Calculated properties

crystal & space group & system & theory & remark & result \\
\hline
rhodium & Fm3̄m & cleavage along the (111) plane, interlayer spacing 2.19 Å at the cleavage plane & DFT (r2SCAN) & - & normal traction T_n at rigid opening δ = 0.15 Å 21.5 GPa; normal traction T_n at rigid opening δ = 0.3 Å 31.7 GPa; normal traction T_n at rigid opening δ = 0.45 Å 34.6 GPa; normal traction T_n at rigid opening δ = 0.6 Å 33.4 GPa; normal traction T_n at rigid opening δ = 0.8 Å 29.2 GPa; normal traction T_n at rigid opening δ = 1.05 Å 22.9 GPa \\
hydroxylated m-ZrO₂(1̄11) surface (4.5 bridging OH/nm²) & - & reaction HfI4 → HfI3* + I*, cell footprint 1.33 nm² & rev-vdW-DF2//r²SCAN+rVV10 & r2SCAN+rVV10 missed its lab check on barriers & apparent activation energy relative to the separated reactants -2.34 eV \\
a-InGaZnO (In:Ga:Zn = 4:1:1) & - & O atom (bonded to 4 In at 2.13 to 2.28 Å) (the lower in coupling of 2 such), quenched structure 2, no defects & LAK on r²SCAN geometries & such values missed their lab check; a learned potential made the glass & ¹⁷O C_Q -1.64 MHz \\
V + Bi system (two neutral atoms in free space) & - & energies in the center-of-mass system, classical scattering by the repulsive branch of the lowest state identified & scalar-relativistic LDA & not checked against measurements & diffusion cross section at 100 eV 4.94 Å²; diffusion cross section at 300 eV 3.06 Å²; diffusion cross section at 1000 eV 1.65 Å²; diffusion cross section at 3000 eV 0.887 Å² \\